Computed values

CCSD(T)//ωB97X-D3(BJ) run on the gas-phase dissociative electron attachment e⁻ + MoMeF → MoMe + F⁻ (remark: not checked against measurements) finished: E_th (thermochemical, 0 K) = 1.81 eV
B2GP-PLYP-D3(BJ)//ωB97X-D3(BJ) run on the gas-phase ion-pair formation e⁻ + MoO2(Me-amd) → MoO(Me-amd)⁺ + O⁻ + e⁻, Me-amd: N,N'-dimethylacetamidinato (remark: not checked against measurements) finished: E_th (thermochemical, 0 K) = 11.88 eV
B2GP-PLYP-D3(BJ)//ωB97X-D3(BJ) run on dissociative electron ionisation of an isolated BBr2I molecule into BBr2⁺, atomic iodine and 2 outgoing electrons (remark: not checked against measurements) finished: E_th (thermochemical, 0 K) = 10.44 eV
r²SCAN-D4//ωB97X-D3(BJ) run on dissociative attachment process e + SiF3 → F⁻ + SiF2 in the gas phase (remark: not checked against measurements) finished: E_th (thermochemical, 0 K) = 1.50 eV